Na3PS4 (I-43m): calculated and measured properties

### Lattice constant a
| source | value | notes |
|---|---|---|
| DFT (PBEsol) | 6.918 Å | calculated |
| expt. | 6.997 Å | cubic |

### Density
| source | value | notes |
|---|---|---|
| DFT (r2SCAN) | 2.23 g/cm³ | calculated |
| optB86b-vdW | 2.27 g/cm³ | calculated |
| r²SCAN+rVV10 | 2.29 g/cm³ | calculated |
| DFT (PBEsol) | 2.289 g/cm³ | calculated |
| hybrid DFT (HSE06) | 2.2 g/cm³ | calculated |
| expt. | 2.2 g/cm³ | cubic, approximate value |